Formula; Symmetry; Method; Longest distance from As to its first shell of neighbours [Å]
ordered NbAs0.5P0.5; No. 44; PBEsol; 2.602